First-principles data

HSE06 run on C in Fd-3m, Zr on C's site finished: d_min(Zr–C), q = +1 = 1.88 Å, zirconium displacement from the lattice site in the +1 charge state = 0.45 Å, d_min(Zr–C), q = 0 = 1.86 Å, zirconium displacement from the lattice site in the 0 charge state = 0.48 Å, d_min(Zr–C), q = -1 = 1.91 Å, zirconium displacement from the lattice site in the -1 charge state = 0.09 Å
DD-RSH-CAM run on 4H-SiC in P63mc, Zr on C's site, on the 2a site with 4 Si neighbours at a mean 1.89 Å finished: d_min(Zr–C), q = +1 = 2.31 Å, zirconium displacement from the lattice site in the +1 charge state = 0.97 Å, d_min(Zr–Si), q = 0 = 2.31 Å, zirconium displacement from the lattice site in the 0 charge state = 0.99 Å, d_min(Zr–C), q = -1 = 2.30 Å, zirconium displacement from the lattice site in the -1 charge state = 0.98 Å